Calculated properties

PBE0-D3(BJ) run on gaseous Si(NMe2)3(hfac), hfac: hexafluoroacetylacetonato finished: dipole moment of the molecule, μ = 2.90 D, HOMO level = -6.47 eV, calculated HOMO-LUMO energy gap = 3.92 eV, zero-point energy (ZPE) = 834.2 kJ mol⁻¹, S° at T = 298 K = 736 J/(mol K), harmonic wavenumber of the strongest infrared band = 1242 cm⁻¹
r2SCAN-D4//ωB97X-D3(BJ) run on gas-phase dissociative electron attachment e⁻ + MoCl4(NMe2) → MoCl4⁻ + NMe2 (remark: not checked against measurements) finished: thermochemical reaction threshold ΔE(0 K) = -0.72 eV
CCSD(T)//PBE0-D3(BJ) run on the gas-phase reaction Ta(iBu)F4 → TaHF4 + Me2C=CH2 (remark: not checked against measurements; the saddle lies below the separated products) finished: enthalpy of activation at 298 K (one step) = 115.5 kJ mol⁻¹
r2SCAN run on a-In–Ga–Zn–O with cation ratio In:Ga:Zn = 1:1:4, Zn atom (bonded to 4 O; 3.59 Å from the defect) at interstitial H (charge +1; as a hydroxyl; nearest metals Zn at 2.5 Å, Zn at 2.5 Å, Zn at 2.6 Å, Zn at 2.7 Å and Ga at 3.2 Å) (remark: such values missed their lab check; a learned potential made the glass; the sign means little, as η is near 1) finished: ⁶⁷Zn quadrupolar coupling constant C_Q = 14.0 MHz, electric-field-gradient (EFG) asymmetry η = 0.94